crystal & space group & method & result \\
\hline
orthorhombic AgBaGdTe₃ & Cmcm & r²SCAN & maximum on-site magnetic moment 7.02 μB; μ0M 0.00 T; energy of the lowest non-ferromagnetic order relative to the ferromagnetic state 0.0 meV per magnetic atom \\
tetragonal FeGa₂Mn₅ & P-4m2 & r²SCAN & maximum on-site magnetic moment 3.67 μB; μ0M 0.33 T; unsigned degree of spin polarisation at EF 61 %; energy of the lowest non-ferromagnetic order relative to the ferromagnetic state -95 meV per magnetic atom \\